Computed values

Crystal & Space group & System & Method & Remark & Vibrational energy ħω of Br in the fixed host (lowest of three modes) [meV] & Vibrational energy ħω of Br in the fixed host (middle of three modes) [meV] & Vibrational energy ħω of Br in the fixed host (highest of three modes) [meV] \\
\hline
IrAl & Pm-3m & interstitial Br, another low site, Br next to 2 Al and 4 Ir, 1.57 Å from the nearest ideal Al site & r²SCAN & the real crystal is probably full of vacancies, unlike this ideal one & 21 & 36 & 42 \\